NbOS, atomically thin sheet, two layers, turned 180°, O over S by DFT-r2SCAN (remark: doubtful) => work function 6.11 eV
SnSTe, atomically thin sheet, two layers, parallel, Te over Sn by DFT (LDA) (remark: doubtful) => work function 5.73 eV
tantalum disulfide (TaS<sub>2</sub>), atomically thin sheet, two layers, turned 180°, S over a hollow by DFT (LDA) => work function 6.20 eV
CoO2, sheet, two layers, turned 180°, O over O by PBE+D3(BJ) => work function 7.68 eV
ZnIn2S4, sheet, two layers, turned 180°, S over a deeper S by PBE+D3(BJ) (remark: doubtful) => work function 6.81 eV
TaSe2, sheet by MS2 => work function 5.51 eV
carbon (C), atomically thin sheet, two layers, parallel, C over C by DFT (LDA) => work function 4.65 eV
hafnium ditelluride (HfTe<sub>2</sub>), atomically thin sheet, two layers, parallel, Te over Hf by DFT (LDA) => work function 4.99 eV
HfSTe, atomically thin sheet, two layers, turned 180°, Te over S by MS2 (remark: doubtful) => work function 4.89 eV
Ta<sub>2</sub>SiS<sub>2</sub>, atomically thin sheet, two layers, turned 180°, S over S by rev-vdW-DF2 => work function 5.29 eV
PbTl<sub>2</sub>GeTe<sub>2</sub>, atomically thin sheet, two layers, turned 180°, Te over Te by PBE+D3(BJ) (remark: doubtful) => work function 4.99 eV
GaSb, sheet, two layers, turned 180°, Sb over Ga by DFT-r2SCAN => work function 4.44 eV